Calculated properties

r2SCAN+rVV10 gives Hf2S2SeTe in #8 (ordered Cm structure with 30% unlike-atom pairs) (remark: doubtful: a label or description may not fit the structure that was computed) a configurational energy relative to the ordered Pm structure containing 60% unlike pairs of -5.758 meV atom⁻¹.